compound & symmetry & method & result \\
\hline
InRuSc₂ & P4/mmm, #123 & r2SCAN & net transport spin polarization along the majority-spin direction 0.0 %; minimum plasma energy ħω_p over all directions 3.71 eV; ħω_p (largest principal component) 5.35 eV; ρλ 18.2 10⁻¹⁶ Ω m²; minimum ρλ over the transport axes 12.4 10⁻¹⁶ Ω m²; ρλ along the worst axis 23.6 10⁻¹⁶ Ω m² \\
KMo3O9 & C2/m & r2SCAN+rVV10 & net transport spin polarization along the majority-spin direction 0.0 %; √⟨v_F²⟩ 3.80 10⁵ m/s; minimum plasma energy ħω_p over all directions 0.05 eV; ρλ 73.7 10⁻¹⁶ Ω m²; minimum ρλ over the transport axes 25.9 10⁻¹⁶ Ω m²; maximum plasma frequency 2.69 eV \\
Pd₂B & Pnnm, #58 & r2SCAN & net transport spin polarization along the majority-spin direction 0.0 %; minimum plasma energy ħω_p over all directions 4.23 eV; ħω_p (largest principal component) 7.06 eV; ρλ 12.0 10⁻¹⁶ Ω m²; minimum ρλ over the transport axes 7.8 10⁻¹⁶ Ω m²; ρλ along the worst axis 22.3 10⁻¹⁶ Ω m² \\
scandium monoboride (ScB) & R-3m, #166 & r2SCAN & net transport spin polarization along the majority-spin direction 0.0 % \\
LaSiH & Cmcm, #63 & r2SCAN+rVV10 & net transport spin polarization along the majority-spin direction 0.0 %; √⟨v_F²⟩ 5.47 10⁵ m/s; minimum plasma energy ħω_p over all directions 2.24 eV; ρλ 41.5 10⁻¹⁶ Ω m²; minimum ρλ over the transport axes 33.0 10⁻¹⁶ Ω m²; ρλ along the worst axis 51.9 10⁻¹⁶ Ω m² \\
Zr2PCl2 & P-3m1 & r2SCAN & net transport spin polarization along the majority-spin direction 0.0 %; minimum plasma energy ħω_p over all directions 0.47 eV; ħω_p (largest principal component) 5.36 eV; ρλ 20.4 10⁻¹⁶ Ω m²; minimum ρλ over the transport axes 13.7 10⁻¹⁶ Ω m²; √⟨v_F²⟩ 7.68 10⁵ m/s \\
Al₆Li₅F₄ & P-3m1, #164 & r2SCAN+rVV10 & net transport spin polarization along the majority-spin direction 0.0 %; √⟨v_F²⟩ 10.11 10⁵ m/s; ρλ 15.0 10⁻¹⁶ Ω m²; minimum ρλ over the transport axes 10.0 10⁻¹⁶ Ω m²; ħω_p (largest principal component) 7.43 eV \\
Hf₂SeBr₅ & Cm, #8 & r2SCAN & net transport spin polarization along the majority-spin direction 0.0 %; minimum plasma energy ħω_p over all directions 0.04 eV; maximum plasma frequency (r2SCAN) 3.40 eV; ρλ 61.2 10⁻¹⁶ Ω m²; minimum ρλ over the transport axes 20.4 10⁻¹⁶ Ω m²; √⟨v_F²⟩ 4.69 10⁵ m/s \\
ordered Hg₀.₂₅Zn₀.₇₅ & P6₃/mmc, #194 & r2SCAN & net transport spin polarization along the majority-spin direction 0.0 % \\
Be₃Ir & Immm, #71 & r2SCAN & net transport spin polarization along the majority-spin direction 0.0 % \\
Pt5Al2B & I-42m & r2SCAN & net transport spin polarization along the majority-spin direction 0.0 %; minimum plasma energy ħω_p over all directions 3.69 eV; ħω_p (largest principal component) 3.70 eV; ρλ 16.4 10⁻¹⁶ Ω m²; minimum ρλ over the transport axes 16.0 10⁻¹⁶ Ω m²; ρλ along the worst axis 17.2 10⁻¹⁶ Ω m² \\
PrPt & Cmcm & r2SCAN+rVV10 & net transport spin polarization along the majority-spin direction 0.0 %; √⟨v_F²⟩ 6.43 10⁵ m/s; minimum plasma energy ħω_p over all directions 4.17 eV; ρλ 11.8 10⁻¹⁶ Ω m²; minimum ρλ over the transport axes 9.0 10⁻¹⁶ Ω m²; ρλ along the worst axis 18.5 10⁻¹⁶ Ω m² \\
ThB₂C & Pmma, #51 & PBE & net transport spin polarization along the majority-spin direction 0.0 % \\
AgY & Cmcm, #63 & r2SCAN+rVV10 & net transport spin polarization along the majority-spin direction 0.0 %; √⟨v_F²⟩ 3.68 10⁵ m/s; minimum plasma energy ħω_p over all directions 3.43 eV; ρλ 14.9 10⁻¹⁶ Ω m²; minimum ρλ over the transport axes 13.6 10⁻¹⁶ Ω m²; ρλ along the worst axis 16.6 10⁻¹⁶ Ω m² \\
Pt₂Li₃F & R-3m, #166 & r2SCAN+rVV10 & net transport spin polarization along the majority-spin direction 0.0 %; √⟨v_F²⟩ 9.52 10⁵ m/s; minimum plasma energy ħω_p over all directions 0.76 eV; ρλ 12.8 10⁻¹⁶ Ω m²; minimum ρλ over the transport axes 8.6 10⁻¹⁶ Ω m²; ρλ along the worst axis 509.5 10⁻¹⁶ Ω m² \\
Co₂NbYGe₄ & Immm, #71 & r2SCAN & net transport spin polarization along the majority-spin direction 0.0 %; minimum plasma energy ħω_p over all directions 2.09 eV; ħω_p (largest principal component) 2.86 eV; ρλ 24.5 10⁻¹⁶ Ω m²; minimum ρλ over the transport axes 20.9 10⁻¹⁶ Ω m²; ρλ along the worst axis 36.1 10⁻¹⁶ Ω m² \\
dimolybdenum trisulfide (Mo₂S₃) & P2₁/m, #11 & r2SCAN+rVV10 & net transport spin polarization along the majority-spin direction 5 %; √⟨v_F²⟩ 3.97 10⁵ m/s; minimum plasma energy ħω_p over all directions 1.02 eV; ρλ 26.2 10⁻¹⁶ Ω m²; minimum ρλ over the transport axes 10.3 10⁻¹⁶ Ω m²; ρλ along the worst axis 140.6 10⁻¹⁶ Ω m² \\
Pt₂PaTh & P2₁/c, #14 & r2SCAN & net transport spin polarization along the majority-spin direction 0.0 %; minimum plasma energy ħω_p over all directions 1.99 eV; ħω_p (largest principal component) 2.87 eV; ρλ 18.6 10⁻¹⁶ Ω m²; minimum ρλ over the transport axes 15.6 10⁻¹⁶ Ω m²; ρλ along the worst axis 29.6 10⁻¹⁶ Ω m² \\
PbPd₂Lu₂ & P4/mbm, #127 & r2SCAN+rVV10 & net transport spin polarization along the majority-spin direction 0.0 %; √⟨v_F²⟩ 6.05 10⁵ m/s; minimum plasma energy ħω_p over all directions 3.95 eV; ρλ 14.7 10⁻¹⁶ Ω m²; minimum ρλ over the transport axes 10.8 10⁻¹⁶ Ω m²; ρλ along the worst axis 18.1 10⁻¹⁶ Ω m² \\
Ti20Al12N13 & P3m1 & r2SCAN & net transport spin polarization along the majority-spin direction 0.0 %; minimum plasma energy ħω_p over all directions 0.12 eV; ħω_p (largest principal component) 3.62 eV; ρλ 21.8 10⁻¹⁶ Ω m²; minimum ρλ over the transport axes 14.5 10⁻¹⁶ Ω m²; √⟨v_F²⟩ 3.29 10⁵ m/s \\
MoSn₂S₂ & P-6m2, #187 & r2SCAN+rVV10 & net transport spin polarization along the majority-spin direction 0.0 %; √⟨v_F²⟩ 11.60 10⁵ m/s; minimum plasma energy ħω_p over all directions 0.10 eV; ρλ 20.2 10⁻¹⁶ Ω m²; minimum ρλ over the transport axes 13.5 10⁻¹⁶ Ω m²; ħω_p (largest principal component) 6.98 eV \\
covellite cupric sulfide & P6₃/mmc, #194 & r2SCAN+rVV10 & net transport spin polarization along the majority-spin direction 0.0 %; √⟨v_F²⟩ 5.28 10⁵ m/s; minimum plasma energy ħω_p over all directions 1.51 eV; ρλ 21.7 10⁻¹⁶ Ω m²; minimum ρλ over the transport axes 15.5 10⁻¹⁶ Ω m²; ρλ along the worst axis 108.4 10⁻¹⁶ Ω m² \\
TaNi4 & I4/m & r2SCAN & net transport spin polarization along the majority-spin direction 19 %; minimum plasma energy ħω_p over all directions 2.79 eV; ħω_p (largest principal component) 3.27 eV; ρλ 11.7 10⁻¹⁶ Ω m²; minimum ρλ over the transport axes 8.8 10⁻¹⁶ Ω m²; ρλ along the worst axis 13.9 10⁻¹⁶ Ω m² \\
Ti6BP2 & P-62m & r2SCAN & net transport spin polarization along the majority-spin direction 0.0 % \\
Pt₂Ba₂I & P6₃/mmc, #194 & r2SCAN+rVV10 & net transport spin polarization along the majority-spin direction 13 %; √⟨v_F²⟩ 3.18 10⁵ m/s; minimum plasma energy ħω_p over all directions 0.68 eV; ρλ 34.5 10⁻¹⁶ Ω m²; minimum ρλ over the transport axes 23.5 10⁻¹⁶ Ω m²; ρλ along the worst axis 574.3 10⁻¹⁶ Ω m² \\
GaPdCu₂ & F-43m, #216 & PBE & net transport spin polarization along the majority-spin direction 0.0 % \\
Ni₂Bi₇I₄ & C2/m, #12 & r2SCAN+rVV10 & net transport spin polarization along the majority-spin direction 0.0 %; √⟨v_F²⟩ 5.59 10⁵ m/s; minimum plasma energy ħω_p over all directions 0.35 eV; ρλ 58.8 10⁻¹⁶ Ω m²; minimum ρλ over the transport axes 22.1 10⁻¹⁶ Ω m²; ħω_p (largest principal component) 3.66 eV \\
AlYC & Cmcm, #63 & r2SCAN & net transport spin polarization along the majority-spin direction 0.0 % \\
2H-tantalum(IV) sulfide & - & r2SCAN & net transport spin polarization along the majority-spin direction 0.0 %; minimum plasma energy ħω_p over all directions 1.27 eV; ħω_p (largest principal component) 3.66 eV; ρλ 16.3 10⁻¹⁶ Ω m²; minimum ρλ over the transport axes 11.5 10⁻¹⁶ Ω m²; ρλ along the worst axis 98.6 10⁻¹⁶ Ω m² \\
Zn₂Ca₂I & P6₃/mmc, #194 & r2SCAN+rVV10 & net transport spin polarization along the majority-spin direction 0.0 %; √⟨v_F²⟩ 5.49 10⁵ m/s; minimum plasma energy ħω_p over all directions 0.71 eV; ρλ 23.6 10⁻¹⁶ Ω m²; minimum ρλ over the transport axes 16.2 10⁻¹⁶ Ω m²; ρλ along the worst axis 262.3 10⁻¹⁶ Ω m² \\
In₈Rb & I4/mmm, #139 & r2SCAN+rVV10 & net transport spin polarization along the majority-spin direction 0.0 %; √⟨v_F²⟩ 7.21 10⁵ m/s; minimum plasma energy ħω_p over all directions 4.15 eV; ρλ 15.5 10⁻¹⁶ Ω m²; minimum ρλ over the transport axes 14.1 10⁻¹⁶ Ω m²; ρλ along the worst axis 19.2 10⁻¹⁶ Ω m² \\
La₂CBr & P6₃/mmc, #194 & r2SCAN & net transport spin polarization along the majority-spin direction 0.0 %; minimum plasma energy ħω_p over all directions 0.52 eV; ħω_p (largest principal component) 3.79 eV; ρλ 23.7 10⁻¹⁶ Ω m²; minimum ρλ over the transport axes 16.0 10⁻¹⁶ Ω m²; ρλ along the worst axis 719.6 10⁻¹⁶ Ω m² \\